Calculated properties

With r²SCAN, we obtain for La2MgGeO6 (Fm-3m) a density of 6.76 g/cm³ and a cohesive energy of 6.14 eV/atom.
With r²SCAN, we obtain for Hf7 O16 Te1 (#5) a density of 9.16 g/cm³, an energy above competing phases of 49 meV/atom and a cohesive energy of 7.26 eV/atom.
With r²SCAN+rVV10, we obtain for BaB2O4 (P21/c) a density of 4.53 g/cm³, an energy above competing phases of -18 meV/atom and a cohesive energy of 6.70 eV/atom. Measurements on BaB2O4 (β, R3c) find a density of 3.85 g/cm³ (298 K).
With r²SCAN, we obtain for Ag9 Mg5 (#8) a density of 7.31 g/cm³, an energy above competing phases of 20 meV/atom, a cohesive energy of 2.60 eV/atom and a states at Fermi level of 0.27 per eV per atom.
With r²SCAN, we obtain for Br3 Ga1 Zn1 (#14) a density of 3.83 g/cm³, an energy above competing phases of 57 meV/atom and a cohesive energy of 2.49 eV/atom.
With r²SCAN+D4, we obtain for antimony(III) telluride (#11) a density of 6.08 g/cm³ and an energy above competing phases of -34 meV/atom. In the lab, Sb2Te3 (trigonal, R-3m) shows a density of 6.47 g/cm³.
Calculations on Ba6 Cs1 O21 Zr7 (#10) with r²SCAN yield a density of 6.12 g/cm³, an energy above competing phases of 27 meV/atom, a cohesive energy of 6.65 eV/atom and a states at Fermi level of 0.32 per eV per atom.
Calculations on lead monoxide (#129) with r²SCAN yield a density of 8.74 g/cm³, an energy above competing phases of -196 meV/atom and a cohesive energy of 4.08 eV/atom. When PbO (P4/nmm) is measured, the density is 9.355 g/cm³ (tetragonal) and the cohesive energy is 3.4214 eV per atom (red, 0 K).